First-principles data

Calculations on a slab model of the monoclinic HfO₂ (-111) surface (P21/c, free-standing, 6 cation layers) (2×1 cell, bare, doped with 2 Al for Hf and 1 O vacancy per 87 Å² cell, dopants in the second cation layer) with one-shot HSE06 on r2SCAN+rVV10 orbitals and geometries (remark: not checked against measurements) yield an E_sol (α-Al2O3 and m-HfO₂ references) of 1.366 eV per Al.